Computed values

Calculations on the germanium–vacancy complex (Ge_Al–V_Al) in sapphire (aluminium oxide) (charge -1, spin 1/2, about C1 symmetry, nucleus: Al with 6 O at 1.86 to 1.94 Å, 1.89 Å from the atom with the most spin) with r2SCAN on HSE06 geometries (remark: the isotropic part lacks core polarization) yield an isotropic ²⁷Al HFCC of -18.8 MHz and an axial part b of the aluminum-27 hyperfine interaction (A∥ = A_iso + 2b) of 0.87 MHz.